InGaZnO4 in the amorphous state, In atom (bonded to 6 O; 4.00 Å from the defect) at interstitial H (charge -1; as H on metal; nearest metals In at 1.7 Å, Ga at 1.9 Å, Ga at 2.9 Å, In at 3.4 Å and In at 3.5 Å) by LAK on r2SCAN geometries (remark: such values missed their lab check, which had only other elements; a learned potential made the glass; usually not the lowest form at this charge) -> C_Q(¹¹⁵In) -168 MHz
α-quartz SiO2(0001) with 9.7 F per nm², etch step (*O)SiF3 + COF2(g) → *OCOF + SiF4(g) (COF2 breaking the last Si-O back bond; once the site has reacted with 1 HF), 1.44 nm² cell by transition-state theory on r2SCAN+rVV10 (remark: this method missed its lab check on barriers) -> log10 of the forward rate per vacant site (s⁻¹) from the gas at a reactant partial pressure of 1 Torr and 25 °C -38.2, log10 of the forward rate per vacant site (s⁻¹) from the gas at a reactant partial pressure of 1 Torr and 250 °C -22.3, log10 of the forward rate per vacant site (s⁻¹) from the gas at a reactant partial pressure of 1 Torr and 600 °C -13.6, base-10 logarithm of the first-order rate constant in s⁻¹ for reaction of the adsorbed reactant at 25 °C -31.9, base-10 logarithm of the first-order rate constant in s⁻¹ for reaction of the adsorbed reactant at 250 °C -14.2, base-10 logarithm of the first-order rate constant in s⁻¹ for reaction of the adsorbed reactant at 600 °C -4.8